Simulation summary

tetragonal Rb₂SCl₄ (#139) by AM05 → Voigt–Reuss–Hill shear modulus 5.82 GPa, Young's modulus (Voigt–Reuss–Hill average) 14.62 GPa, elastic stiffness c11 17.31 GPa, elastic stiffness c12 5.22 GPa, elastic stiffness c13 6.13 GPa
monoclinic Sn₂PN₃ (#4) by DFT-r2SCAN → median optical transition energy 2.956 eV
trigonal ordered In₀.₅Ga₀.₅S (#156) by DFT (LDA) → calculated direct band gap 0.898 eV
trigonal Ca₃Mg₂Li₂P₄ (#164) by DFT-r2SCAN → formation energy per atom -1.16 eV per atom
triclinic CdCuGe₂P₃As (#1) by DFT-PBEsol → reflectivity at 589 nm 36.74 %, refractive index at 589 nm 3.478, 589 nm extinction coefficient 1.393, refractive index at 193 nm 1.420, 193 nm extinction coefficient 2.429
tetragonal WCrO₆ (#129) by vdW-DF-C09 (remark: doubtful: it includes the strain energy of another functional's geometry) → formation energy per atom -2.01 eV per atom
tetragonal SrMnSn (#129) by DFT-r2SCAN → net magnetic moment μ 0.00 Bohr magnetons per atom
Rh4CuAl5 (P4/mmm), -1.2% biaxial strain in the (001) plane by HSEsol (remark: doubtful) → mean density of states in a window of roughly ±0.2 eV centred on EF 0.150 states/eV per atom
tetragonal NbOF₂ (#123) by DFT-PBEsol → formation energy per atom -2.82 eV per atom
hexagonal TaSn₂ (#180) by DFT-r2SCAN → a-axis length 5.366 Å, cell length c 7.415 Å, volumetric mass density 11.27 g/cm3, average nearest-neighbor distance ⟨dNN⟩ 2.915 Å
ZrHf3Se8 (R-3m) by N12 (remark: doubtful: it includes the strain energy of another functional's geometry) → formation energy per atom -1.24 eV per atom
NdScSb (I4/mmm) by DFT-r2SCAN → calculated VBM–CBM gap 0.00 eV
monoclinic Pb₂Hf₂ZrO₈ (#12), at a pressure of 10 GPa by DFT-PBEsol → cell volume per atom 14.2 Å³/atom
cubic Cr₇Si (#200) by MACE-MPA-0 (machine-learned potential) → min. optical phonon freq. at Γ (imag. as negative) 158.8 1/cm
delafossite copper indium oxide, +1.5% shear, axes [11̄00] and [112̄0] by HLE16 (remark: doubtful) → harmonic mean of the directional hole effective masses 3.443 m0
rhombohedral Pt₃Se₄ (#166), at a pressure of 1 GPa by BLYP → calculated VBM–CBM gap 0.00 eV
Mn2CrGa3 (P4/mmm) by DFT-r2SCAN (remark: not the ground state) → mean density of states in a window of roughly ±0.4 eV centred on EF 0.499 states/eV per atom, spin polarization ratio near the Fermi energy 7.96 %, largest local magnetic moment (spin contribution) 3.536 μ_B
FeZn6 (Fm-3m), +1% biaxial strain in the (111) plane by DFT-r2SCAN → cell volume per atom 14.7 Å³/atom
NiAs-type niobium monosulfide, uniaxial [112̄0] strain of -0.75% by DFT-r2SCAN → mean transverse normal strain 0.245 %
hexagonal La₅As₃ (#193) by SCAN → calculated VBM–CBM gap 0.00 eV
InGa2 (I4/mmm), +1% uniaxial strain along [100] by HSEsol → calculated VBM–CBM gap 0.00 eV
monoclinic Mg₃Sc₂Co₂ (#12), uniaxial [001] strain of -2.4% by OFR2 → mean density of states in a window of roughly ±0.2 eV centred on EF 0.624 states/eV per atom
tetragonal Nb₃Au₂ (#139), uniaxial [001] strain of +3% by DFT-r2SCAN → mean density of states in a window of roughly ±0.2 eV centred on EF 0.687 states/eV per atom, strain energy 8.457 meV per atom, longitudinal stress in uniaxial tension (+) or compression (−) 4.916 GPa
rhombohedral NbW₂B₆ (#166) by DFT-r2SCAN → formation energy per atom -0.30 eV per atom